amorphous In-Ga oxide (In:Ga = 1:1), O atom (bonded to 1 In and 2 Ga; 3.54 Å from the defect) at an O vacancy (charge 0; the missing O was bonded to 2 In and 1 Ga; nearest metals In at 1.8 Å, In at 2.3 Å, Ga at 3.0 Å, Ga at 3.1 Å and Ga at 3.3 Å) by DFT-r2SCAN (remark: not checked against measurements; a learned potential made the glass; with the core hole its sign may differ) -> ΔE$_B$(O 1s, initial state) with respect to the pristine-film O average -0.13 eV, initial-state ΔBE(O 1s) vs. the same atom without the defect 0.02 eV
nickel monoaluminide [Pm$\bar{3}$m, #221], Cl$_{i}$, under 1 bar of Cl2, if no compound forms by r²SCAN+rVV10 on rescaled r²SCAN geometries (remark: not checked against measurements; the small cell strains the interstitial, raising its energy) -> log10 of the equilibrium concentration of dissolved Cl in atoms per host atom at 100 °C -80.7, log10 of the equilibrium concentration of dissolved Cl in atoms per host atom at 400 °C -46.6, log10 of the equilibrium concentration of dissolved Cl in atoms per host atom at 800 °C -30.7
a-SiCN:H with 39 at.% H (modeled as Si$_{36}$N$_{22}$C$_{28}$H$_{54}$), reaction Si-CH3 + H2O → Si-OH + CH4 of one molecule with one Si-CH3 bond, at one 1.85 Å bond picked for a low product, with the attacked Si bonded to 2 N and 2 C, and the leaving C to 3 H and 1 Si at angles of 108°, 110° and 114° to the bond by r²SCAN+rVV10 (remark: not checked against measurements; the glass is a bond-switching model) -> reactant complex energy with respect to the isolated molecule and the empty glass -0.46 eV
a-InGaZnO$_4$ cooled at a rate of 3 × 10¹² K/s, In atom (bonded to 6 O; 3.28 Å from the defect) at an O vacancy (charge 0; the missing O was bonded to 3 In and 1 Zn; nearest metals Zn at 1.7 Å, In at 1.8 Å, In at 2.6 Å, In at 3.1 Å and In at 3.3 Å) by HSE06 on r²SCAN geometries (remark: such values missed their lab check, which had only other elements; a learned potential made the glass) -> quadrupole coupling constant C_Q of ¹¹⁵In -201 MHz
Cu$_4$Bi$_5$S$_{10}$ [C2/m, #12], r2SCAN structure, axes b < c < a by r²SCAN + spin-orbit coupling -> average Fermi velocity 2.31 ×10⁵ m/s
CHC adlayer on the Si-terminated NiSi$_2$(111) surface, 1.15 nm² cell by r²SCAN+rVV10//rev-vdW-DF2 (remark: not checked against measurements; the surface itself rearranges; at best metastable in rev-vdW-DF2; may be far too high, as forms that rebuild the surface were set aside) -> ΔE$_f$ per adsorbate at 13.9 nm^-2 vs. CH$_4$(g) and H$_2$(g), mean 4.31 eV
L12 Ni$_3$Ge [Pm$\bar{3}$m, #221] by DFT-r2SCAN -> unit-cell edge length a 3.532 Å [expt.: a = 3.57 Å (ordered Cu3Au type)]
O-covered Ir(111) (0.25 ML, fcc sites, 2×2), O atom (in C6H15O3Si; bonded to C and Si; one of 2 alike) of reacted Si(OEt)4 (split into C6H15O3Si (on Ir and O) and C2H5O (on Ir)), coverage 0.98 per nm² by r²SCAN+rVV10 (remark: other products may be lower) -> O–C bond length 1.42 Å, O–Si bond length 1.63 Å, Δz above the uppermost heavy atom of the adsorbate-free surface 2.6 Å
SiOCH model surface of methylated a-SiO$_2$ (2.8 Si-CH$_3$/nm², 1.4 OH/nm²), reaction O-H* + Ru(PhEt)(Et-chd) → O-Ru(PhEt)(Et-chd·H)* (Ru(PhEt)(Et-chd) = (1-ethyl-1,4-cyclohexadiene)(ethylbenzene)ruthenium) at a full inhibitor layer of (dimethylamino)trimethylsilane (bound by SiMe3(NMe2) + H* → SiC3H9* + C2H7N; 0.7 per nm²), 1.45 nm² cell, gas at 10 Pa by transition-state theory on r²SCAN+rVV10 (remark: not checked against measurements; a spectator ligand has slipped on or left its metal; crowded by its periodic images; one patch of a glass that a learned potential made; the slab may have a lower form; with estimated vibrations) -> Arrhenius activation energy referenced to the adsorbed state at 250 °C 2.13 eV, log10(A / s⁻¹) for the reaction from the adsorbed state at 250 °C 12.6, base-10 logarithm of the unimolecular rate constant from the adsorbed state in s⁻¹ at 250 °C -7.9, log10(forward TOF / s⁻¹) at 250 °C, without the back reaction -16.3
2H-tungsten disulphide [P6$_3$/mmc, #194], Mg$_{W}$, in the growth that favours it most, with chemical potentials relative to the elements of -3.38 eV for Mg and -2.71 eV for W by r²SCAN+rVV10 with HSE06 band edges (remark: an unsure finite-size correction; not checked against measurements) -> defect formation energy at the valence band maximum (q = -3) 6.78 eV
monoclinic HfO2 [P21/c], As on O's site, on the O site with 3 Hf neighbours at a mean 2.08 Å, net spin 1 μB at charge 0 and 0 μB at charge -1 by DD-r²SCAN (remark: one charge is never the lowest (negative U)) -> configuration-coordinate difference ΔQ between the q = 0 and q = -1 equilibrium geometries 2.39 amu^½ Å, max. atomic displacement, 0/-1 0.14 Å
gaseous InMe2(SH), name: dimethyl(sulfanyl)indium by ωB97M-V without VV10//ωB97X-D3(BJ) (remark: not checked against measurements) -> rotationally averaged electronic polarisability in the static limit 13.0 Å^3
In$_2$O$_3$ with an amorphous structure, O atom (bonded to 3 In; 2.59 Å from the defect) at interstitial H (charge -1; as a hydroxyl; nearest metals In at 2.6 Å, In at 2.7 Å, In at 2.7 Å, In at 2.8 Å and In at 2.9 Å) by LAK on r²SCAN geometries (remark: such values missed their lab check; a learned potential made the glass; it may ionize in a larger cell; metals trap two of the electrons, and in HSE06 such forms are almost never as stable as charge +1) -> C_Q(¹⁷O) 4.48 MHz
zinc-blende SiGe [F-43m], vacancy of Si, an ordered alloy, net spin 2 μB at charge -2 and 1 μB at charge -3 by DFT-HSE06 (remark: the spin is unsure) -> configuration-coordinate difference ΔQ between the q = -2 and q = -3 equilibrium geometries 2.44 amu^½ Å, max. atomic displacement, -2/-3 0.13 Å
bare TiN(100) surface, WF6 adsorbed on a full inhibitor layer of acetylacetone (enol) (bound by Hacac → C5H7O2* + ½ H2; 3.4 per nm²), less one molecule per cell,, 1.78 nm² cell by rev-vdW-DF2//r²SCAN+rVV10 (remark: not checked against measurements; it binds more strongly between the inhibitors; its electronic state is in doubt; the adsorbed precursor is ionized, so this holds only at about one per cell) -> energy change on adsorption of the intact molecule (negative if bound) -1.01 eV
isolated neutral Ti–Ba diatomic system, lowest electronic state found, head-on collision, by centre-of-mass energy by scalar-relativistic ωB97M-V (remark: not checked against measurements) -> minimum approach distance at an energy of 1 eV 2.287 Å, minimum approach distance at an energy of 3 eV 2.014 Å, minimum approach distance at an energy of 10 eV 1.728 Å, minimum approach distance at an energy of 30 eV 1.447 Å, minimum approach distance at an energy of 100 eV 1.138 Å, minimum approach distance at an energy of 300 eV 0.871 Å